First-principles data

Cu substituting for Si at the Σ5 (310)[001] symmetric tilt grain boundary in fluorite NiSi2, substituting for Si 2.7 Å from the boundary plane, one solute atom per 0.92 nm² / r2SCAN meta-GGA (remark: not checked against measurements) / solute binding energy relative to a substitutional site in bulk NiSi2, negative if bound 0.65 eV